Simulation summary

Q: What does MACE-MPA-0 (machine-learned potential) give for W5Nb4 (space group No. 12)?
A: The lowest optical-branch frequency at the BZ center (negative for an imaginary mode) is 76.86 1/cm.

Task: estimate the r2SCAN result for ZnInAl (space group No. 129).
Answer: lowest optical-branch frequency at the BZ center (negative for an imaginary mode) 58.52 1/cm

Q: What does r2SCAN give for ZrAgAu (space group I4mm)?
A: The lowest optical-branch frequency at the BZ center (negative for an imaginary mode) is 108.5 1/cm.

Q: What does SevenNet-l3i5 (machine-learned potential) give for Ga2BAlN3P (space group No. 6)?
A: The lowest optical-branch frequency at the BZ center (negative for an imaginary mode) is 126.2 1/cm.

Q: What does PBEsol give for YIr2Zn (space group No. 160) (in the YCo2Zn lattice)?
A: The lowest optical-branch frequency at the BZ center (negative for an imaginary mode) is 101.9 1/cm.

Q: What does r2SCAN give for ordered In0.5Al0.5N (space group No. 166) (at 6 gigapascals)?
A: The lowest optical-branch frequency at the BZ center (negative for an imaginary mode) is 201.5 1/cm and the κL perpendicular to c at 300 K is 17.31 W/(m K).

Task: estimate the r2SCAN result for LaCuS2 (space group No. 51).
Answer: lowest optical-branch frequency at the BZ center (negative for an imaginary mode) 29.76 1/cm

Task: estimate the PBEsol result for Sr2CaO2ClBr (space group I4mm).
Answer: lowest optical-branch frequency at the BZ center (negative for an imaginary mode) 50.23 1/cm, mean high-frequency relative permittivity 3.705, directionally averaged long-wavelength refractive index 1.925 and signed birefringence (nε − nω) 0.015